First-principles data

We ran PBEsol on rescaled r2SCAN geometries on an extra Cl atom in amorphous Ru37Ta37N26 (in one cell, at the highest saddle of the easiest endless path, with nearby atoms Ru 2.23, Ru 2.26, Ta 2.37, Ta 2.40, Ru 2.48, Ta 2.90 Å away, without zero-point energy) (remark: not checked against measurements; a most stable site has a host atom moved to another place, and a lower one may have been missed; an unconverged hop may be higher; for H in metallic glasses such barriers are mostly above the measured ones; a learned potential made the glass) and found that its Ea for diffusion is 3.15 eV.

We ran r2SCAN on one sulfur atom introduced into the amorphous Ta₂N structure (in one cell, at the highest saddle of the easiest endless path, with nearby atoms Ta 2.23, Ta 2.26, Ta 2.30, Ta 2.53, Ta 2.68 Å away, without zero-point energy) (remark: not checked against measurements; a most stable site has a host atom moved to another place, and a lower one may have been missed; for H in metallic glasses such barriers are mostly above the measured ones; a learned potential made the glass) and found that its Ea for diffusion is 4.75 eV.